RPBE + Boltzmann transport with electron-phonon scattering predicts that D022 Al3Ta (I4/mmm) (remark: the same calculation in r2SCAN missed its lab check on Hall coefficients for a constant mean free path; the functionals disagree on the Hall coefficient's sign) has an ordinary weak-field Hall coefficient at 295 K (negative if electron-like) (field along a) of -38.5 ×10⁻¹⁰ m³/C, an ordinary weak-field Hall coefficient at 295 K (negative if electron-like) (field along c) of 75.8 ×10⁻¹⁰ m³/C and an ordinary weak-field Hall coefficient at 295 K (negative if electron-like) (averaged over directions) of -0.408 ×10⁻¹⁰ m³/C.

r2SCAN + Boltzmann transport with electron-phonon scattering gives half-Heusler MgAuSn (remark: this method missed its lab check on Hall coefficients for a constant mean free path) an ordinary weak-field Hall coefficient at 295 K (negative if electron-like) of 2.92 ×10⁻¹⁰ m³/C and a phonon-limited Hall mobility at 295 K of 40 cm²/(V s).

PBEsol + Boltzmann transport with a constant relaxation time gives beta-PdBi2 (at the r2SCAN equilibrium geometry) (remark: the same calculation in r2SCAN missed its lab check on Hall coefficients for a constant mean free path; without dispersion, so weakly bound layers or chains may lie too far apart; the lattice has imaginary phonons at 295 K in one or more functionals) an ordinary weak-field Hall coefficient at 295 K (negative if electron-like) (field along a) of -0.814 ×10⁻¹⁰ m³/C, an ordinary weak-field Hall coefficient at 295 K (negative if electron-like) (field along c) of -1.71 ×10⁻¹⁰ m³/C and an ordinary weak-field Hall coefficient at 295 K (negative if electron-like) (averaged over directions) of -1.11 ×10⁻¹⁰ m³/C.

r2SCAN + Boltzmann transport with electron-phonon scattering gives Ni3C (R-3c) (remark: this method missed its lab check on Hall coefficients for a constant mean free path) an ordinary weak-field Hall coefficient at 295 K (negative if electron-like) (field along a) of -0.897 ×10⁻¹⁰ m³/C, an ordinary weak-field Hall coefficient at 295 K (negative if electron-like) (field along c) of 1.50 ×10⁻¹⁰ m³/C and an ordinary weak-field Hall coefficient at 295 K (negative if electron-like) (averaged over directions) of -0.097 ×10⁻¹⁰ m³/C.